Simulation summary

hybrid DFT (HSE06) run on hafnium palladium silicide Hf2PdSi2 (#12), (100)-oriented surface, slab thickness = 17.9 Å finished: workfunction = 4.05 eV
WC run on CsCl-type osmium monosilicide, osmium-site copper (Cu_Os), sublattice concentration 1/16 finished: mean density of states in a window of roughly ±0.4 eV centred on EF = 0.220 states/eV per atom
DFT-PBEsol run on Fe3Al (triiron aluminide) (#194), (0001)-oriented surface, slab thickness = 10.3 Å finished: mean density of states in a window of roughly ±0.2 eV centred on EF = 0.966 states/eV per atom, spin polarization near the Fermi level = -26.43 %, maximum site-projected spin moment = 2.390 μB
TM run on intermetallic RuAlGa (#43) finished: mixing energy relative to RuAl2 and RuGa2 in the Fddd structure = -16.86 meV atom⁻¹